DFT results

Task: estimate the transition-state theory on r²SCAN+rVV10 (no better than guessing on published processes) result for the initial uptake of RuO4 after the inhibitor acetylacetone (enol) (100 Pa; a layer with a one-molecule gap in each cell wherever it stays) on bare Ru(0001) versus methylated amorphous SiO2 (a model of SiOCH), with 2.8 Si-CH3 and 1.4 OH per nm² (precursor at 10 Pa) (remark: this method missed its lab check on sticking probabilities; first steps on ideal surfaces, not a film's selectivity; one patch of a glass that a learned potential made; the slab may have a lower form; this approach missed its lab check on selectivity; uptake on Ru(0001) may be too high; uptake on SiOCH may be too low).
Answer: log10 of the uptake selectivity for Ru(0001) over SiOCH (ratio of rates) at 150 °C 13.2, log10 of the uptake selectivity for Ru(0001) over SiOCH (ratio of rates) at 250 °C 11.5 and log10 of the uptake selectivity for Ru(0001) over SiOCH (ratio of rates) at 350 °C 10.2